{"compound": "amorphous InGaZnO4", "system": "Ga atom (bonded to 4 O; 2.59 Å from the defect) at interstitial H (charge -1; as H on metal; nearest metals In at 1.9 Å, In at 2.2 Å, Ga at 2.6 Å, Ga at 2.6 Å and Zn at 2.8 Å)", "method": "DFT-r2SCAN", "remark": "such values missed their lab check; a learned potential made the glass; usually not the lowest form at this charge", "⁷¹Ga quadrupolar coupling constant C_Q [MHz]": -10.1, "quadrupole asymmetry parameter η": 0.54}